At the rev-vdW-DF2 level, HCOOH on F-precovered Ru(0001) (11.8 F/nm²) (simulation cell of 1.02 nm² in the surface plane) shows a net QTAIM charge on the adsorbate of 0.17 e, a work-function difference between the surface with and without the adsorbate of -0.61 eV and a highest unscaled harmonic adsorbate frequency ω_max of 3044 cm^-1.